the (010) GaIn$_{2}$Sb$_{3}$ surface [No. 44] (13.8 Å film) was studied in HSE06, where its E$_{vac}$ − E$_{VBM}$ equals 4.81 eV.